formula & symmetry & system & theory & remark & surface energy [J m⁻²] \\
\hline
cubic IrInBi (110) surface & F$\bar{4}$3m & d$_{slab}$ = 11.4 Å & DFT (PBEsol) & doubtful: it includes the strain energy of another functional's geometry & 0.94 \\